According to DFT-PBEsol, the (110) surface of NbCu₂Zn₃ [P4/mmm] (film thickness 8.0 Å) has a specific surface energy of 1.7 J/m^2.